Calculated properties

r2SCAN+SOC gives a barium-for-tantalum substitution (BaTa) in TaB2 (tantalum diboride) (space group P-3m1, no. 164) (1-in-18 replacement) a density of states within about 0.4 eV of the Fermi level of 0.294 states/eV per atom.